Simulation summary

Compound & Case & Theory & Remark & Result \\
\hline
bare TiN(100) & one impact of a neutral 25 eV Kr atom, incident along the normal, aimed at a point 0.1 Å from the highest Ti atom, on a line that passes 0.10 Å from Ti 0.2 Å below the top and 0.10 Å from N 2.2 Å below the top, slab at 0 K, depths below the host's highest atom, negative above it & r2SCAN molecular dynamics & one trajectory, not a mean & gain in potential energy (at 242.8 fs) 7.81 eV; gain in potential energy (at 367.8 fs) 5.18 eV \\
rearranged amorphous Si₃N₄ with F and NH & one impact of a neutral 35 eV Ar atom, 0° incidence, line of flight 1.77 Å from H located 0.7 Å above the top and 1.30 Å from N located at the top, surface temperature 0 K, depths relative to the host's highest atom, below positive & r2SCAN molecular dynamics & one trajectory, not a mean; a learned potential made the glass & gain in potential energy (at 246.6 fs) 14.53 eV; gain in potential energy (at 327.3 fs) 9.42 eV \\
initially clean Mo(100) with 10.1 Cl atoms added per nm² & recoil ejection of Cl from the surface, PKA: outermost Cl with 2 Cl–Mo bonds to the surface, E_PKA = 3.985 eV, direction: outward normal, cell: 0.79 nm², temperature: 0 K, one trajectory & r2SCAN molecular dynamics & - & gain in potential energy (at 13.12 fs) 0.83 eV; gain in potential energy (at 24.69 fs) 1.63 eV; gain in potential energy (at 41.26 fs) 2.36 eV; gain in potential energy (at 57.94 fs) 2.75 eV; gain in potential energy (at 81.78 fs) 2.86 eV \\
Si0.5Ge0.5(100)-(2×1), with one H on each dimer atom, then modified (added HCl: 2.4 per nm²) & recoil ejection of Cl from the surface, kick along the outward normal to the Cl atom, which has 1 Cl-Si bond to the surface and is outermost, 1.22 nm² cell at 0 K, one trajectory after a recoil of 4.203 eV & r2SCAN molecular dynamics & - & gain in potential energy (at 10.71 fs) 0.49 eV; gain in potential energy (at 23.46 fs) 1.26 eV; gain in potential energy (at 38.86 fs) 1.88 eV; gain in potential energy (at 69.66 fs) 2.43 eV; gain in potential energy (at 131.26 fs) 2.92 eV; gain in potential energy (at 243.46 fs) 3.10 eV \\
initially bare α-Al2O3(0001), then modified (O replaced by 2 F: 0.7 per nm²) & recoil ejection of AlF from the surface, kick along the outward normal to the group AlF as a whole, which has 2 Al-O and 1 Al-F bonds to the surface and whose Al lies 1.63 Å below the highest atom, 1.37 nm² cell at 0 K, one trajectory after a recoil of 15.34 eV & r2SCAN molecular dynamics & - & gain in potential energy (at 6.76 fs) 1.99 eV; gain in potential energy (at 13.87 fs) 5.37 eV; gain in potential energy (at 23.78 fs) 9.26 eV; gain in potential energy (at 35.99 fs) 11.20 eV; gain in potential energy (at 52.59 fs) 12.32 eV; gain in potential energy (at 74.12 fs) 12.54 eV \\
Si(111):H (1 H per top Si) + 1.7 HCl/nm² & recoil ejection of H from the surface, 4.131 eV H recoil perpendicular to and away from the surface, outermost site, 1 H–Si surface bond, cell area 1.15 nm², 0 K, one run & r2SCAN molecular dynamics & - & gain in potential energy (at 1.98 fs) 0.81 eV; gain in potential energy (at 4.34 fs) 2.10 eV; gain in potential energy (at 7.51 fs) 3.00 eV; gain in potential energy (at 11.71 fs) 3.40 eV; gain in potential energy (at 18.8 fs) 3.65 eV \\
reconstructed β-Ga₂O₃(010) without any termination & recoil ejection of Ga from the surface, PKA: Ga, 4 Ga-O bonds to the surface, depth 0.29 Å below the highest atom, recoil energy 15.52 eV at polar angle 25° from the outward normal, random unblocked azimuth, 1.37 nm² cell, 0 K, single MD trajectory & r2SCAN molecular dynamics & - & gain in potential energy (at 82.35 fs) 9.53 eV; gain in potential energy (at 99.75 fs) 9.98 eV; gain in potential energy (at 118.31 fs) 10.42 eV; gain in potential energy (at 137.75 fs) 10.46 eV \\
fluorinated monoclinic HfO2(-111), with 18.3 F per nm², after 4.6 exchanges per nm² of O for 2 F & one impact of a neutral 25 eV Ar atom, incident along the normal, aimed at a point 0.1 Å from the highest Hf atom, on a line that passes 1.35 Å from F 1.2 Å above the top and 1.67 Å from F 1.0 Å above the top, slab at 0 K, depths below the host's highest atom, negative above it & r2SCAN molecular dynamics & the total energy wasn't well conserved; one trajectory, not a mean & gain in potential energy (at 1.2 fs) -0.03 eV; gain in potential energy (at 7.1 fs) 0.03 eV; gain in potential energy (at 13 fs) 0.69 eV; gain in potential energy (at 19 fs) 3.86 eV; gain in potential energy (at 26.8 fs) 10.71 eV; gain in potential energy (at 31.4 fs) 15.35 eV \\
low-quartz SiO₂(0001) with 9.7 geminal silanols per square nanometre, in which 6.3 OH per square nanometre have been exchanged for F & one impact of a neutral 50 eV Ar atom, normally incident, impact parameters 0.42 Å (F, at the top) and 1.70 Å (H, 0.1 Å below the top), 0 K, depth zero at the highest host atom, positive inward, negative outward & r2SCAN molecular dynamics & the total energy wasn't well conserved; one trajectory, not a mean & gain in potential energy (at 250.8 fs) 18.21 eV; gain in potential energy (at 454.1 fs) 11.19 eV \\
initially clean GaAs(110) with 8.9 Cl atoms added per nm² & recoil ejection of GaCl3 from the surface, single 0.6829 eV recoil event, entire GaCl₃ fragment knocked perpendicularly away from the surface, initially held by 1 Ga–Cl bond with its Ga atom 1.78 Å lower than the highest atom, lateral cell area 1.35 nm², 0 K & r2SCAN molecular dynamics & - & gain in potential energy (at 60.88 fs) 0.13 eV; gain in potential energy (at 136.79 fs) 0.28 eV; gain in potential energy (at 226.1 fs) 0.38 eV; gain in potential energy (at 333.27 fs) 0.44 eV; gain in potential energy (at 471.7 fs) 0.48 eV \\
bare amorphous InGaZnO4 & one impact of a neutral 5 eV H atom, incident along the normal, aimed at a point 0.1 Å from the highest In atom, on a line that passes 1.69 Å from O at the top and 0.10 Å from In 1.2 Å below the top, slab at 0 K, depths below the host's highest atom, negative above it & r2SCAN molecular dynamics & one trajectory, not a mean; a learned potential made the glass & gain in potential energy (at 12.4 fs) -0.10 eV; gain in potential energy (at 14.5 fs) -0.06 eV; gain in potential energy (at 16.6 fs) 0.03 eV; gain in potential energy (at 57.9 fs) 0.16 eV \\
pristine tungsten (110) surface & one impact of a neutral 5 eV F atom, θ = 0° from the surface normal, impact parameter b = 0.87 Å (W, top layer) and 0.84 Å (W, depth 2.1 Å), T_slab = 0 K, depth = 0 at the topmost host atom, negative above & r2SCAN molecular dynamics & one trajectory, not a mean & gain in potential energy (at 221.1 fs) 1.52 eV \\
monoclinic ZrO₂(1̄11), initially bare, with O replaced by 2 Cl at 3.0 per nm² & recoil ejection of Zr from the surface, outward normal kick of 20.5 eV, Zr site with 4 Zr-O and 2 Zr-Cl bonds to the surface, 2.35 Å down from the uppermost atom, 1.33 nm² surface cell at 0 K, one trajectory & r2SCAN molecular dynamics & may be off, as the trajectory didn't conserve energy well & gain in potential energy (at 8.25 fs) 2.03 eV; gain in potential energy (at 17.34 fs) 5.10 eV; gain in potential energy (at 25.81 fs) 6.29 eV; gain in potential energy (at 37.09 fs) 7.58 eV; gain in potential energy (at 51.83 fs) 9.08 eV; gain in potential energy (at 69.99 fs) 11.52 eV \\
initially clean Al(100) with 6.3 F atoms added per nm² & recoil ejection of F from the surface, 8.199 eV F recoil perpendicular to and away from the surface, outermost site, 1 F–Al surface bond, cell area 1.27 nm², 0 K, one run & r2SCAN molecular dynamics & - & gain in potential energy (at 6.16 fs) 1.84 eV; gain in potential energy (at 13.51 fs) 3.81 eV; gain in potential energy (at 21.03 fs) 5.04 eV; gain in potential energy (at 32.28 fs) 6.13 eV; gain in potential energy (at 45.99 fs) 6.55 eV; gain in potential energy (at 58.79 fs) 6.53 eV \\
initially clean Cu(111) with 6.1 O atoms added per nm² & recoil ejection of O from the surface, PKA: outermost O with 3 O–Cu bonds to the surface, E_PKA = 4.79 eV, direction: outward normal, cell: 0.66 nm², temperature: 0 K, one trajectory & r2SCAN molecular dynamics & - & gain in potential energy (at 7.44 fs) 1.39 eV; gain in potential energy (at 17.3 fs) 3.01 eV; gain in potential energy (at 31.3 fs) 3.85 eV; gain in potential energy (at 49.21 fs) 4.28 eV; gain in potential energy (at 76.21 fs) 4.50 eV \\
GaN(0001) with 0.75 ML Cl (three per four top-layer Ga atoms) & one impact of a neutral 25 eV Xe atom, incidence along the surface normal, impact parameter 1.42 Å with respect to Cl at height 1.8 Å and 0.16 Å with respect to Ga at depth 0.1 Å, surface temperature 0 K, depth counted downward from the top host atom & r2SCAN molecular dynamics & one trajectory, not a mean & gain in potential energy (at 1.3 fs) -0.04 eV; gain in potential energy (at 11.6 fs) 0.01 eV; gain in potential energy (at 22.3 fs) 0.53 eV; gain in potential energy (at 33.1 fs) 2.60 eV; gain in potential energy (at 46.7 fs) 5.81 eV; gain in potential energy (at 62.3 fs) 7.84 eV \\